Simulation summary

At the scalar-relativistic r2SCAN level, a free pair of neutral beryllium and scandium atoms (for the lowest-energy unrestricted determinant found) shows an expectation value of S² (2.2 Å apart) of 3.79.
According to hybrid DFT (HSE06), N on O's site next to a vacancy of O in HfZrO4 (space group Pc) (polar orthorhombic phase, Hf and Zr in alternate (001) planes, charge 0, spin 1/2, on the O site with 1 Hf and 2 Zr at a mean 2.11 Å and the O site with 2 Hf and 2 Zr at a mean 2.19 Å, about C1 symmetry, nucleus: Zr with 5 O at 2.04 to 2.26 Å and 1 N at 2.07 Å, 3.93 Å from the atom with the most spin) (remark: the isotropic part is numerically unsure by about 3 MHz; the isotropic part lacks core polarization) has a principal ⁹¹Zr hyperfine value (smallest in size) of -7.23 MHz, a principal ⁹¹Zr hyperfine value (middle in size) of -10.3 MHz and a principal ⁹¹Zr hyperfine value (largest in size) of -28.3 MHz.
According to r2SCAN+rVV10 on rev-vdW-DF2 geometries, an ordered monolayer of the alkene C10H20 (Si-H* + R-CH=CH2 → Si-CH2CH2R*, R = octyl) on H-passivated Si(111) surface with one H per top-layer Si (surface density 5.21 molecules per nm², 2 in each cell) (remark: not checked against measurements) has a reaction energy per molecule (from the uncoated surface and the gas, negative if favourable) of -1.62 eV.
At the RPBE level, F segregant at the coincidence interface between Mo(110) and β-Si3N4(0001) (area per solute 1.05 nm², supercell with 15:2 surface cells, rotation angle 19.5°, in-plane strains in Si3N4 of 3.6% and 1.5%) (remark: the same calculation in r2SCAN missed its lab check; an idealized interface, with no sites tried inside the Si3N4; a lower, rearranged form isn't counted; the fracture surfaces are metastable) shows a Rice-Wang change in the work of separation per solute atom (negative if embrittling) (solute on the Mo fracture surface) of -0.96 eV.
According to ωB97M-V//PBE0-D3(BJ), gaseous VI2 has an energy of the broken-symmetry doublet relative to the quartet of 80.6 kJ/mol.
According to rev-vdW-DF2//r2SCAN+rVV10, the etch step *GaCl + *N + HF(g) + HF(g) → *GaCl-F + *N-H + HF(g) (HF splitting its H-F bond over GaCl and N, with a second HF as the proton's relay) on GaN(0001), with three Cl for every four top Ga atoms (N site, starting N-Ga bonds (Å): 1.93, 1.94, 1.95, 1.98, cell 1.05 nm²) (remark: not checked against measurements; other bonds change too; the polar slab has an unscreened field) has a co-adsorption energy of both molecules before reaction (negative if bound) of -0.72 eV and a reaction energy (from the separated reactants to the separated products, at the best site found) of 0.63 eV.
According to detailed balance with unit sticking on optB88-vdW//rev-vdW-DF2, CH3NCH2 on Si-terminated NbSi2(10-12) (remark: the same calculation in rev-vdW-DF2 missed its lab check on binding energies) has a log10 of the desorption rate constant in s⁻¹ (200 °C) of -0.5, a log10 of the desorption rate constant in s⁻¹ (300 °C) of 2.7 and a log10 of the desorption rate constant in s⁻¹ (400 °C) of 5.0.
According to scalar-relativistic r2SCAN, a free pair of neutral carbon and silicon atoms (putative electronic ground state) has a highest occupied orbital energy (1.3 Å apart) of -6.95 eV, a highest occupied orbital energy (1.4 Å apart) of -6.75 eV and a highest occupied orbital energy (1.5 Å apart) of -6.41 eV.
According to ωB97X-D3(BJ), gaseous Rh(allyl)(CO)3⁻ (doublet, rearranged, anion of: (allyl)tricarbonylrhodium) has a shortest Rh-C distance of 1.894 Å.
According to HSE06 on r2SCAN geometries, the O recoil in hafnium oxide (HfO2) (monoclinic baddeleyite structure, axes a < b < c, β = 99°, bonded to 4 Hf, 192-atom cell at 0 K, kicked about 3° off the line of one of its bonds, towards that neighbour, 3° from pointing at a bonded neighbour, 53° from the c axis, on a line that passes 0.1 Å from the Hf atom 2.1 Å ahead, one trajectory after a recoil of 35.7 eV) (remark: not checked against measurements; the pseudopotentials are a few % off in the closest collision) has a potential energy over the perfect crystal's (at the trajectory's highest frame) of 32.82 eV.
At the HSE06-D3(BJ)//r2SCAN+rVV10 level, the reaction Ru(tmm)(CO)3 → Ru(tmm)(CO)2* + CO (Ru(tmm)(CO)3 = tricarbonyl(trimethylenemethane)ruthenium) at a full inhibitor layer of (dimethylamino)trimethylsilane (bound by SiMe3(NMe2) + H* → SiC3H9* + C2H7N; 2.7 per nm²), less one molecule per cell, on a-WO3 surface (4.1 OH nm⁻²) representing the native oxide of tungsten (surface cell area 1.46 nm²) (remark: not checked against measurements; an unconfirmed saddle; one patch of a glass that a learned potential made) shows a transition-state energy (relative to the separated reactants) of 0.95 eV, an activation barrier (from the adsorbed state) of 1.77 eV and a shift of the transition-state energy by the inhibitor (inhibited less uninhibited surface, each at its best site) of -0.10 eV.
At the DD-RSH-CAM level, the point defect Zr_Ga in gallium antimonide (GaSb) (remark: an unsure finite-size correction; spin-orbit coupling matters here, and is left out; less sure for a partly filled d or f shell; this method missed its lab check) shows a transition level above valence band (+1/0) of 0.33 eV, a transition level below conduction band (+1/0) of 0.68 eV, a transition level above valence band (0/-1) of 0.67 eV and a transition level below conduction band (0/-1) of 0.34 eV.
At the hybrid DFT (HSE06) level, oxygen vacancy (V_O) close to the interface between amorphous Al2O3 and amorphous InGa3Zn2O8 (1.9 Å into the amorphous Al2O3 from interface 2, total charge +1, reaction: H in the O vacancy → the vacancy + H on a nearby anion) (remark: one path at one site in one model; more than one step, with one saddle converged; not checked against measurements) shows a forward barrier of 2.64 eV and a reverse barrier of 0.83 eV.
According to HSE06 on r2SCAN geometries, an H atom (of a hydroxyl; nearest O at 1.014 and 1.55 Å; its O has Ga at 1.85 Å (which has 4 O), Zn at 1.93 Å (4 O)) at interstitial H (charge -1; as a hydroxyl; nearest metals Ga at 2.3 Å, Zn at 2.5 Å, Ga at 2.7 Å, Ga at 2.8 Å and Zn at 3.0 Å) in reduced-density amorphous InGaZnO4 (ρ = 4.75 g cm⁻³) (remark: such values missed their lab check, which had only other elements; a learned potential made the glass; it may ionize in a larger cell; metals trap two of the electrons, and in HSE06 such forms are almost never as stable as charge +1; includes a lasting rearrangement of the glass) has a quadrupole coupling C_Q of ²H of 0.161 MHz and a field-gradient asymmetry η of 0.19.
At the harmonic transition-state theory on RPBE//rev-vdW-DF2 level, Cl atom transfer from adsorbed MoOCl4 to the Si-terminated Mo5Si3(110) surface, leaving MoOCl3* (remark: a bond is so stretched that an adsorbate may be little more than its pieces; it probably has a faster way to split) shows a log10 of the backward rate constant in s⁻¹ (300 °C, per site at unit coverages) of 1.3.
According to HSE06 (partly with r2SCAN force constants) + T-matrix and Boltzmann transport, the point defect S_O in zinc oxide (ZnO) (defect charge q = 0, orientation-averaged) (remark: the same calculation in r2SCAN missed its lab check) has a threshold defect concentration (lowering the lattice thermal conductivity at 300 K by 10%) of 4.2e+19 cm⁻³ and a threshold defect concentration (lowering the lattice thermal conductivity at 300 K by 50%) of 8.6e+20 cm⁻³.